First-principles data

We ran ωB97M-V//ωB97X-D3(BJ) on gas-phase ligand exchange between WH2Br3 and SiH4 to form WH3Br2 and SiH3Br (remark: not checked against measurements; strong spin-orbit coupling is left out) and found that its doublet TS enthalpy relative to isolated reactants (T = 298 K) is 59.7 kJ mol⁻¹.

We ran r2SCAN-D4//ωB97X-D3(BJ) on RhCl(PF3) + HF → RhHClF(PF3) (gas phase, oxidative addition) (remark: the same calculation in ωB97M-V missed its lab check on activation energies) and found that its 298 K activation enthalpy for the triplet channel measured from the separated-reactant asymptote is 82.5 kJ mol⁻¹.